Computed values

Compound & Symmetry & System & Theory & Result \\
\hline
Br4 Cd1 Hg1 & P-4m2, no. 115 & +0.75% biaxial strain in the (001) plane & PBE+D3 & energy relative to the unstrained cell 0.224 meV/atom; mean in-plane stress, positive in tension 0.141 GPa \\
ilmenite-type ZnTiO3 & R-3 & +2.4% uniaxial strain along [11-20], other dimensions held & PET-MAD-S 1.6 (machine-learned potential) & energy relative to the unstrained cell 5.905 meV/atom; uniaxial stress, positive in tension 7.500 GPa \\
La1 O8 Ta2 Y1 & P2, no. 3 & +2% biaxial strain in the (010) plane & MACE-MPA-0 (machine-learned potential) & energy relative to the unstrained cell 8.968 meV/atom; mean in-plane stress, positive in tension 5.223 GPa \\
10H-ZnS & P63mc & -1.2% uniaxial strain along [0001] & SevenNet-0 (machine-learned potential) & energy relative to the unstrained cell 0.951 meV/atom; uniaxial stress, positive in tension -1.242 GPa \\
As6 Ca5 Ga2 & Pbam, no. 55 & +1.2% biaxial strain in the (100) plane & r2SCAN & energy relative to the unstrained cell 2.597 meV/atom; mean in-plane stress, positive in tension 1.512 GPa \\
BiSbSeTe2 & R3m & +1.2% uniaxial strain along [0001] & LDA & energy relative to the unstrained cell 0.458 meV/atom; uniaxial stress, positive in tension 0.396 GPa \\
Mo1 O6 W1 & Pmm2, no. 25 & +1.5% uniaxial strain along [100] & PBE & energy relative to the unstrained cell 3.947 meV/atom; uniaxial stress, positive in tension 5.954 GPa \\
Sr2PbTi3O9 & P4/mmm & -0.5% biaxial strain in the (001) plane & PBE & energy relative to the unstrained cell 0.752 meV/atom; mean in-plane stress, positive in tension -1.710 GPa \\
Ge1 Ru1 & Pm-3m, no. 221 & -2.4% uniaxial strain along [001] & LDA & energy relative to the unstrained cell 9.995 meV/atom; uniaxial stress, positive in tension -10.09 GPa \\
wurtzite aluminum nitride & P63mc, no. 186 & -1.5% biaxial strain in the (0001) plane & MEAM (force field) & energy relative to the unstrained cell 5.476 meV/atom; mean in-plane stress, positive in tension -5.725 GPa \\
TiO2-II & Pbcn & +1% uniaxial strain along [001], other dimensions held & Buckingham (force field) & energy relative to the unstrained cell 1.186 meV/atom; uniaxial stress, positive in tension 3.752 GPa \\
C2 Si1 W1 & P3m1, no. 156 & +2.4% biaxial strain in the (10-10) plane, other dimensions held & PET-MAD-S 1.6 (machine-learned potential) & energy relative to the unstrained cell 22.92 meV/atom; mean in-plane stress, positive in tension 12.73 GPa \\
As2 In4 P1 Sb1 & Pm, no. 6 & -3% uniaxial strain along [010], other dimensions held & MACE-MPA-0 (machine-learned potential) & energy relative to the unstrained cell 7.305 meV/atom; uniaxial stress, positive in tension -2.622 GPa \\
scandium tantalate (ScTaO4) & Cmc21, no. 36 & +1.6% biaxial strain in the (100) plane & PBE & energy relative to the unstrained cell 3.715 meV/atom; mean in-plane stress, positive in tension 3.188 GPa \\
S1 Se1 Ti1 & - & sheet, +1.2% uniaxial strain in its plane, at right angles to a shortest lattice vector & GFN1-xTB (tight binding) & energy relative to the unstrained cell 0.528 meV/atom; uniaxial stress, positive in tension 0.490 N/m \\
β-zinc metaphosphate & - & -1% uniaxial strain along [100] & CHGNet 0.3.0 (machine-learned potential) & energy relative to the unstrained cell 0.263 meV/atom; uniaxial stress, positive in tension -0.550 GPa \\